formula & symmetry & system & method & result \\
\hline
Sn2Ge2CSi7 & Cm & - & DFT (r2SCAN) & DOS within ~0.4 eV of EF 0.125 states/eV per atom \\
WN & P63/mmc & neutral W vacancy defect (site 2 of 2), cell size N_atoms = 32 & DFT (PBE) & DOS within ~0.4 eV of EF 0.319 states/eV per atom \\
HfSrP2 & R-3m & Ba on the Sr site, substituted fraction x = 1/7 & DFT (PBEsol) & DOS within ~0.4 eV of EF 0.181 states/eV per atom \\
CuSrBaO3 & Pmmn & - & vdW-DF2 & DOS within ~0.4 eV of EF 0.127 states/eV per atom \\
CoCu & P63/mmc & - & DFT (PBEsol) & DOS within ~0.4 eV of EF 1.015 states/eV per atom; spin polarization near the Fermi level -63.24 %; maximum spin magnetic moment on a single atom 1.505 μ_B \\
Mo3ReS8 & Pmm2 & neutral S vacancy (site 4 of 4), 24-atom cell & r2SCAN+D3(BJ) & DOS within ~0.4 eV of EF 0.189 states/eV per atom \\
Bi2SnSe3 & Immm & - & DFT (PBE) & DOS within ~0.4 eV of EF 0.474 states/eV per atom \\
GaIn8La6Ge & I4/m & - & DFT (PBEsol) & DOS within ~0.4 eV of EF 0.627 states/eV per atom; mixing energy relative to La3In4Ge and La3In4Ga in the I4/mcm structure -8.534 meV atom⁻¹ \\